Simulation summary

## Ag$_6$Cu (R$\bar{3}$, No. 148), (11$\bar{2}$0) slab, 11.2 Å thick
HSE results
density of states N(E) averaged over approximately E$_F$ ± 0.2 eV: 0.262 states/eV per atom

## NiCuAl$_3$ (R3m, No. 160), (11$\bar{2}$0) slab, 8.3 Å thick
r²SCAN results
density of states N(E) averaged over approximately E$_F$ ± 0.2 eV: 0.459 states/eV per atom

## AgCu$_9$ (P4/m, No. 83)
PBEsol+D3 results
density of states N(E) averaged over approximately E$_F$ ± 0.2 eV: 0.281 states/eV per atom

## Rh$_2$NiAl$_4$ (R$\bar{3}$m, No. 166), (0001) slab, 13.3 Å thick
HSEsol results
density of states N(E) averaged over approximately E$_F$ ± 0.2 eV: 0.261 states/eV per atom

## Mg$_2$Ag$_2$In (P4/mbm, No. 127), (100) slab, 7.5 Å thick
mBEEF results
remark: doubtful
density of states N(E) averaged over approximately E$_F$ ± 0.2 eV: 0.375 states/eV per atom

## ScPt$_2$In (P4/mmm, No. 123), (110) slab, 7.3 Å thick
SCAN+rVV10 results
density of states N(E) averaged over approximately E$_F$ ± 0.2 eV: 0.327 states/eV per atom

## MnFe$_4$ (Fmmm, No. 69), (010) slab, 7.8 Å thick
r²SCAN results
remark: doubtful
density of states N(E) averaged over approximately E$_F$ ± 0.2 eV: 0.873 states/eV per atom
electron spin polarization in an energy window around E$_F$: -42.62 %
largest atomic spin magnetic moment: 3.040 Bohr magnetons

## AuCu (Pm$\bar{3}$m, No. 221), (110) slab, 4.3 Å thick
GGA-PBEsol results
remark: doubtful
density of states N(E) averaged over approximately E$_F$ ± 0.2 eV: 0.371 states/eV per atom

## VW (P4/nmm, No. 129), (101) slab, 8.2 Å thick
r²SCAN results
density of states N(E) averaged over approximately E$_F$ ± 0.2 eV: 0.742 states/eV per atom

## tetragonal CePdAl$_3$, (100) slab, 4.3 Å thick
HSE results
density of states N(E) averaged over approximately E$_F$ ± 0.2 eV: 0.810 states/eV per atom

## Ni2CuAl4 (R-3m), (11-20) surface, 6.1 Å film
GGA-PBEsol results
density of states N(E) averaged over approximately E$_F$ ± 0.2 eV: 0.439 states/eV per atom

## ordered Hf$_{0.5}$Ti$_{0.5}$Ni (P2$_1$/m, No. 11), (010) slab, 5.9 Å thick
r²SCAN results
density of states N(E) averaged over approximately E$_F$ ± 0.2 eV: 1.006 states/eV per atom